DFT results

[PBEsol] Ru₂VTiSi₄ [P4/mmm], lattice parameters set to TiVNi₂Si₄ values: net moment = 0.08 μB per atom